SiO2/Si(001) stack (structure 2), interstitial H (charge +1; 1.9 Å into the Si from the interface; nearest its centre are H at 0.0 Å, Si at 1.6 Å and Si at 1.7 Å) in a stack by PBEsol on HSE06 geometries (remark: atoms' shifts narrowly missed their lab check; one small model of the interface) -> defect-induced initial-state Si 2p core-level shift for one atom 1.6 Å from the defect center 0.99 eV, defect-induced initial-state Si 2p core-level shift for one atom 1.7 Å from the defect center 1.26 eV, defect-induced initial-state O 1s core-level shift for one atom 2.3 Å from the defect center 0.73 eV, defect-induced initial-state Si 2p core-level shift for one atom 2.5 Å from the defect center 0.53 eV, defect-induced initial-state O 1s core-level shift for one atom 2.7 Å from the defect center 0.83 eV, defect-induced initial-state Si 2p core-level shift for one atom 3.0 Å from the defect center 0.41 eV